| Crystal | Symmetry | Functional | Result |
|---|---|---|---|
| GaAsO3 | P6322 | r2SCAN+rVV10 | bulk modulus K 53 GPa |
| triclinic Cs2LuYSi2S8 | P1 | DFT (r2SCAN) | calculated bandgap 3.31 eV |
| orthorhombic Li2CdSnS4(010) surface | Pmn21 | HSE06, as a correction to r2SCAN+rVV10 | ionization energy of the lowest-energy surface (HSE06) 6.71 eV; depth of the HSE06 conduction band minimum below the vacuum level 3.50 eV |
| tetragonal Ta3Ru8Al5(110) surface | I4/mmm | DFT (r2SCAN) | surface energy γ 2.75 J/m^2 |
| monoclinic Mg2NiW2TeO12 | P2/c | hybrid DFT (HSE06) | magnetic moment 0.00 Bohr magnetons per atom |
| tetragonal IrV2O6 | P42/mnm | DFT (r2SCAN) | bulk modulus K 257 GPa |
| cubic Li4Ir7As6 | Im-3m | DFT (r2SCAN) | bulk modulus K 171 GPa |
| monoclinic Sr2Si3O8(102) surface | P21/c | DFT (r2SCAN) | surface energy γ 0.86 J/m^2 |
| tetragonal Ra2InSb2F(100) surface | P42/mcm | r2SCAN+rVV10 | VBM depth below vacuum 3.58 eV |
| monoclinic SrMgCdP2(100) surface | P21/c | DFT (PBEsol) | surface energy γ 0.68 J/m^2 |
| Li3PtAl | R3m | DFT (r2SCAN) | density 5.50 g/cm^3; formation energy with respect to competing phases 14 meV/atom; cohesive energy of the solid 3.37 eV atom⁻¹; electronic density of states at the Fermi level N(EF) 0.35 per eV per atom |
| rhombohedral CsAlW2O8 | R-3m | DFT (r2SCAN) | r2SCAN high-frequency relative permittivity 2.55 |
| monoclinic Ni2Co3O8 | C2/m | DFT (r2SCAN) | magnetic moment 0.00 Bohr magnetons per atom |
| rhombohedral Ti24Ge5N21 | R3m | DFT (r2SCAN) | magnetic moment 0.00 Bohr magnetons per atom |
| tetragonal Zr3SiO8 | I-42m | an optimally tuned hybrid (PBE-based, with a spin-orbit correction) | calculated energy difference ΔEg between the smallest direct and fundamental band gaps using the optimally tuned (OT) hybrid 0.20 eV |
| orthorhombic Bi2Se2S | Pnma | vdW-DF-cx | magnetic moment 0.00 Bohr magnetons per atom |